First-principles data

r2SCAN+rVV10 gives NaTlSr3O4 (R-3m) a shear modulus of 36 GPa and an E-modulus of 91 GPa.

DFT-r2SCAN predicts that Zn3Ge5Re4O6N10 (Cm) has a D_calc of 8.74 g/cm^3, an E_compound − E_competing phases of 12 meV/atom and a cohesive energy Ec of 4.98 eV atom⁻¹.

DFT-r2SCAN predicts that La3O3(O2)2 (C2/m) has a magnetic moment per atom of 0.00 μB/atom.

r2SCAN+U (on a learned potential's structures, which DFT didn't relax again where its forces were small, with any size correction from that potential's own relaxations) gives CaMn(PO4)2 (C2/m) (remark: here with no correction for the supercell's size) a diffusion barrier of interstitial hydrogen along the most favourable path of 0.32 eV.

r2SCAN+rVV10 gives BiTeSe (C2/m) a D_calc of 7.00 g/cm^3, an E_compound − E_competing phases of 52 meV/atom and a cohesive energy Ec of 2.86 eV atom⁻¹.

DFT-r2SCAN predicts that BaCuGa (I4_1md) has a D_calc of 5.64 g/cm^3, an E_compound − E_competing phases of 111 meV/atom, a cohesive energy Ec of 3.15 eV atom⁻¹ and a density of states at the Fermi level of 0.54 per eV per atom.

DFT-r2SCAN gives Fe3Zn (Fm-3m) a maximum on-site magnetic moment of 2.89 Bohr magnetons, a net magnetization of 1.90 T, an absolute spin polarisation at the Fermi level of 18 % and a ferromagnetic stabilization energy relative to the lowest competing magnetic order of 124 meV per magnetic atom.

DFT-r2SCAN gives Cs2W2O7 (P-1) a magnetic moment per atom of 0.00 μB/atom.

DFT-r2SCAN predicts that RbCrTiO4 (P2_1/m) has a B0 of 84 GPa.

DFT-r2SCAN gives TiV2CrTc2 (Cmmm) (remark: the magnetic order is undecided) a magnetic moment per atom of 0.20 μB/atom.

DFT-r2SCAN predicts that the (001) surface of LaIr2Si2 (I4/mmm) (slab: large) has a ΔE_N2* (r2SCAN) of -1.08 eV.

DFT-HSE06 gives BiNiO(AsO4) (P-1) a maximum on-site magnetic moment of 1.73 Bohr magnetons, a net magnetization of 0.00 T and a ferromagnetic stabilization energy relative to the lowest competing magnetic order of -3 meV per magnetic atom.

the study of doping limits (r2SCAN, against HSE06's band edges) predicts that CuTiTaO5 (C2/m) has a VBM-referenced Fermi energy at the hole-doping limit of 0.35 eV and an EC − EF at the n-type doping limit of 1.24 eV.

DFT-r2SCAN predicts that the (100) surface of Ti2SnO6 (P4_2/mnm) has a surface energy per unit area of 1.03 J/m2.

DFT-r2SCAN gives ScHfCuAl3 (R-3m) a shear modulus of 85 GPa and an E-modulus of 205 GPa.

r2SCAN+rVV10 predicts that CuIn31P31I (R3m) has a shear modulus of 32 GPa and an E-modulus of 84 GPa.

DFT-HSE06 predicts that LiZn2VMoO8 (R3) has a calculated energy band gap of 4.69 eV.

DFT-r2SCAN gives CsLi2NbS4 (Ama2) a D_calc of 2.65 g/cm^3, an E_compound − E_competing phases of 6 meV/atom and a cohesive energy Ec of 4.16 eV atom⁻¹.

DFT-r2SCAN predicts that CsHfW2Si6N12 (P-62m) has a volume of 13.0 Å³/atom.

DFT-r2SCAN gives the (001) surface of SnSi9 (I-4) a surface energy per unit area of 1.43 J/m2.

HSEsol gives Ba3Ge4Te (I4/mcm) a calculated smallest valence-to-conduction band separation at the same k-point of 0.84 eV, a calculated band gap including spin-orbit coupling of 0.84 eV, a D_calc of 5.32 g/cm^3 and an E_compound − E_competing phases of 32 meV/atom.

DFT-r2SCAN gives Cs3KIrSi22 (P42/mmc) a magnetic moment per atom of 0.00 μB/atom.

DFT-r2SCAN predicts that K2Ge2O5 (P21/c) has a hole self-trapping energy of 1.00 eV and a self-trapped hole level depth of 2.20 eV.

the study of doping limits (r2SCAN+rVV10, against HSE06's band edges) predicts that rocksalt TlCl has a VBM-referenced Fermi energy at the hole-doping limit of 0.03 eV.